DFT-r2SCAN gives ScRu2C2 (Pbcm) a formation energy of 0.00 eV per atom.